| formula | symmetry | case | method | remark | unpaired electron count excluding 4f shells at charge +2 | unpaired electron count excluding 4f shells at charge +1 | unpaired electron count excluding 4f shells at charge -1 | unpaired electron count excluding 4f shells at charge -2 |
|---|---|---|---|---|---|---|---|---|
| dysprosium oxide | Ia-3 | silver at the dysprosium position, at the 8a Wyckoff position with 6 O nearest neighbours, average distance 2.28 Å | r2SCAN meta-GGA | the spin is unsure | 0.0 | 1 | 1 | 0.0 |